First-principles data

Task: estimate the DD-PBE0 result for F interstitial defect in a low-density amorphous InGaZnO4 network (4.75 g cm⁻³) (site of a twofold-coordinated fluoride anion at charge -1, F–In distances of 2.26 and 2.28 Å, Fermi energy at the conduction band edge, with respect to ½F2) (remark: a learned potential made the glass; not checked against measurements; one site in one model).
Answer: defect formation energy, q = -1 -4.16 eV

Q: What does r2SCAN+rVV10//rev-vdW-DF2 give for Mo(cyclo[CCHCHCHCH]) adsorbed on Si-terminated Mo3Si(110) (remark: the same calculation in rev-vdW-DF2 missed its lab check)?
A: The E_form (ref. Mo(s), CH4(g), H2(g)) is 5.55 eV.

Task: estimate the r2SCAN+rVV10//rev-vdW-DF2 result for Ti(C6H6) adsorbed on Si-terminated TiSi(210) (axes b < c < a) (remark: the same calculation in rev-vdW-DF2 missed its lab check).
Answer: E_form (ref. Ti(s), CH4(g), H2(g)) 5.87 eV

Q: What does RPBE//rev-vdW-DF2 give for CH3CH on Si-terminated C54-TiSi2(111) (remark: the same calculation in rev-vdW-DF2 missed its lab check)?
A: The formation energy with CH4(g) and H2(g) as reference states is 2.21 eV.

Task: estimate the RPBE//rev-vdW-DF2 result for NH2 adsorbed on Al-terminated θ-CuAl2(001) (remark: the same calculation in rev-vdW-DF2 missed its lab check).
Answer: formation energy with NH3(g) and H2(g) as reference states -0.85 eV

Q: What does DFT-HSE06 give for interstitial fluorine in amorphous indium gallium zinc oxide (In:Ga:Zn = 2:1:3) (site where it relaxes to a fluoride ion in the -1 charge state, d(F–In) = 2.15, 2.17, 2.62 Å, E_F = E_C, μ_F = ½E(F2)) (remark: a learned potential made the glass; not checked against measurements; one site in one model)?
A: The defect formation energy, q = -1 is -3.42 eV.

Q: What does RPBE//rev-vdW-DF2 give for adsorbed C2 on Hf/N-terminated HfN(100) (remark: the same calculation in rev-vdW-DF2 missed its lab check; the program warned about an electronic state)?
A: The formation energy with CH4(g) and H2(g) as reference states is 4.20 eV.

Task: estimate the rev-vdW-DF2 result for adsorbed CH3CHC on N/Ti-terminated TiN(100) (remark: this method missed its lab check).
Answer: formation energy with CH4(g) and H2(g) as reference states 3.74 eV

Q: What does HISS give for interstitial O in amorphous In-Zn oxide (In:Zn = 2:1) (at a site where it rests at charge 0 as a peroxide ion, with O bonded to Zn at 2.08 Å, In at 2.18 Å, In at 2.44 Å, and O bonded to In at 2.26 Å, In at 2.27 Å, Fermi level at the conduction band minimum, against ½O2) (remark: a learned potential made the glass; not checked against measurements, and a related check on crystals missed; one site in one model)?
A: The defect formation energy, q = 0 is 1.18 eV.

Q: What does optB88-vdW//rev-vdW-DF2 give for H adsorbed on the Ir(111) surface with 1.2 preadsorbed EtCp ligands per nm² (A = 1.61 nm²) (remark: the same calculation in rev-vdW-DF2 missed its lab check on clean surfaces)?
A: The formation energy with H2(g) as the reference state is -0.28 eV.

Q: What does rev-vdW-DF2 give for Rh(CH2CHCH2)(CH2CCH2) adsorbed on Si-terminated MnP-type RhSi(011) (axes b < a < c) (remark: this method missed its lab check)?
A: The E_form (ref. Rh(s), CH4(g), H2(g)) is 4.94 eV.

Q: What does DFT-r2SCAN give for substitutional F on the O site in amorphous In-Zn-O (In:Zn = 1:3) (O site originally coordinated by Zn (2.02 Å) and three In (2.11, 2.11, 2.45 Å), E_F at the CBM, referenced to ½F2 and ½O2) (remark: a learned potential made the glass; not checked against measurements; one site in one model)?
A: The defect formation energy, q = +1 is -1.57 eV.

Q: What does optB88-vdW//rev-vdW-DF2 give for CHNH2 adsorbed on Ru/Si-terminated CsCl-type RuSi(110) (remark: the same calculation in rev-vdW-DF2 missed its lab check)?
A: The E_f [CH4(g)/NH3(g)/H2(g) reference] is 1.20 eV.

Q: What does r2SCAN+rVV10//rev-vdW-DF2 give for Mo(CH3C(CH2)(CH3)N)((CH3)3CN)(N(CH3)2)2 adsorbed on Mo(110) (remark: the same calculation in rev-vdW-DF2 missed its lab check; some starts fell apart, so it may be short-lived)?
A: The formation energy relative to Mo(s), CH4(g), NH3(g) and H2(g) is 7.03 eV.

Task: estimate the DFT-r2SCAN result for interstitial fluorine in amorphous indium gallium zinc oxide (In:Ga:Zn = 3:1:1) (site where it relaxes to a fluoride ion in the -1 charge state, d(F–In) = 2.20, 2.32, 2.52 Å, E_F = E_C, μ_F = ½E(F2)) (remark: a learned potential made the glass; not checked against measurements; one site in one model).
Answer: defect formation energy, q = -1 -2.76 eV

Q: What does rev-vdW-DF2 give for Cp adsorbed on Al/Ni-terminated NiAl(110) precovered with 12.8 Al per nm² (A = 0.94 nm²) (remark: this method missed its lab check on clean surfaces)?
A: The formation energy with CH4(g) and H2(g) as reference states is 5.18 eV and the ΔΔE_ads vs. clean surface (positive = weaker binding) is -0.20 eV.

Task: estimate the DFT-HSE06 result for H_i in a-In-Ga-O (In:Ga = 1:5) (mean over 14 sites with 1 Ga around the site, Fermi level at the conduction band minimum, against ½H2) (remark: a learned potential made the glass; not checked against measurements).
Answer: ΔE_f for q = -1, considering only hydridic H for q = -1 0.83 eV

Task: estimate the optB88-vdW//rev-vdW-DF2 result for adsorbed CNH on Ni/Si-terminated NiSi(111) (remark: the same calculation in rev-vdW-DF2 missed its lab check).
Answer: E_f [CH4(g)/NH3(g)/H2(g) reference] 1.69 eV

Task: estimate the optB88-vdW//rev-vdW-DF2 result for Rh(111) with adsorbed CH2NC(CH3)NC (remark: the same calculation in rev-vdW-DF2 missed its lab check).
Answer: E_f [CH4(g)/NH3(g)/H2(g) reference] 4.19 eV

Task: estimate the HISS result for one N atom replacing one O atom in amorphous In-Ga-Zn oxide (In:Ga:Zn atomic ratio 1:1:4) (O site with Ga, Zn and In neighbors at 1.83, 1.98 and 2.05 Å in the pristine host, Fermi level at the CBM, relative to ½N2 and ½O2) (remark: a learned potential made the glass; not checked against measurements, and a related check on crystals missed; one site in one model).
Answer: defect formation energy, q = +1 5.97 eV and defect formation energy, q = -1 4.25 eV

Q: What does RPBE//rev-vdW-DF2 give for TaI adsorbate on TaSi2(10-12), Si-terminated (remark: the same calculation in rev-vdW-DF2 missed its lab check)?
A: The E_form (ref. Ta(s), HI(g), H2(g)) is -1.62 eV.

Task: estimate the optB88-vdW//rev-vdW-DF2 result for adsorbed Co(CH2CHCH2) on Al/Co-terminated CoAl(110) (remark: the same calculation in rev-vdW-DF2 missed its lab check; the program warned about an electronic state).
Answer: E_form (ref. Co(s), CH4(g), H2(g)) 2.89 eV

Q: What does r2SCAN+rVV10//rev-vdW-DF2 give for cyclo[CH2CH2CH2CH2CH] adsorbed on Sc/Si-terminated ScSi(010) (axes c < a < b) (remark: the same calculation in rev-vdW-DF2 missed its lab check; the program warned about an electronic state)?
A: The formation energy with CH4(g) and H2(g) as reference states is 3.65 eV.

Q: What does HISS give for an O vacancy near the interface of amorphous ZrO2 on amorphous Al2O3 (5.6 Å into the amorphous ZrO2 from interface 2, at a site bonded to 3 Zr, Fermi level at the VBM of amorphous ZrO2, against O2 molecules) (remark: one site in one model; not checked against measurements)?
A: The formation energy (q = 0) is 6.45 eV.

Task: estimate the DFT-r2SCAN result for one added water molecule (whole or as two hydroxyls) in amorphous In-Ga oxide (In:Ga = 1:1) (at a site beside a void where it rests at charge 0 as two hydroxyls, with O bonded to In at 2.13 Å, In at 2.21 Å, and O bonded to In at 2.13 Å, In at 2.14 Å, Fermi level at the conduction band minimum, against water vapour) (remark: a learned potential made the glass; not checked against measurements, and a related check on crystals missed; without dispersion; one site in one model).
Answer: defect formation energy, q = 0 -1.05 eV

Task: estimate the HSE06 (relaxed in HSE06) result for interstitial N2 in amorphous Ga-Zn-O (Ga:Zn = 1:2) (void-adjacent site where it sits as molecular N2 in charge state 0, neither N bonded to a metal, E_F at the CBM, relative to N2 gas) (remark: a learned potential made the glass; not checked against measurements; without dispersion; one site in one model).
Answer: defect formation energy, q = 0 0.24 eV

Q: What does RPBE//rev-vdW-DF2 give for adsorbed atomic H on Al-terminated RuAl(100) precovered with 13.0 × 10¹⁴ F atoms/cm² (A = 1.07 nm²) (remark: the same calculation in rev-vdW-DF2 missed its lab check on clean surfaces; the surface itself rearranges)?
A: The formation energy with H2(g) as the reference state is -0.22 eV and the ΔΔE_ads vs. clean surface (positive = weaker binding) is -0.06 eV.

Q: What does RPBE//rev-vdW-DF2 give for Ta(N(CH3)2)4(NH) adsorbed on N-terminated ε-TaN(10-11) (remark: the same calculation in rev-vdW-DF2 missed its lab check; some starts fell apart, so it may be short-lived)?
A: The formation energy relative to Ta(s), CH4(g), NH3(g) and H2(g) is 7.55 eV.

Q: What does DFT-HSE06 give for substitutional N on the O site in amorphous In-Ga-O (In:Ga = 1:2) (in place of an O atom that had three Ga neighbors at 1.87, 1.88 and 2.04 Å, Fermi level at the bottom of the conduction band, with 1/2 N2 and 1/2 O2 as references) (remark: a learned potential made the glass; not checked against measurements, and a related check on crystals missed; one site in one model)?
A: The defect formation energy, q = +1 is 5.18 eV and the defect formation energy, q = -1 is 3.51 eV.

Q: What does rev-vdW-DF2 give for AlH3F adsorbate on Al3Ta(110), Al-terminated (remark: this method missed its lab check; some starts fell apart, so it may be short-lived)?
A: The E_form (ref. Al(s), HF(g), H2(g)) is -2.48 eV.

Task: estimate the optB88-vdW//rev-vdW-DF2 result for Ir(acac)2 adsorbed on Al/Ir-terminated IrAl(110) (acac: acetylacetonate) (remark: the same calculation in rev-vdW-DF2 missed its lab check).
Answer: formation energy relative to Ir(s), CH4(g), H2O(g) and H2(g) 9.29 eV

Task: estimate the r2SCAN+rVV10//rev-vdW-DF2 result for chain-C6 adsorbed on Si-terminated tetragonal WSi2(112) (chain-C6: a chain of bare carbon atoms) (remark: the same calculation in rev-vdW-DF2 missed its lab check).
Answer: formation energy with CH4(g) and H2(g) as reference states 10.99 eV